formula; space group; case; method; remark; work function [eV]
NbTa2TiC4; P4mm; (110) surface, thickness t = 6.6 Å; BEEF-vdW; doubtful; 3.65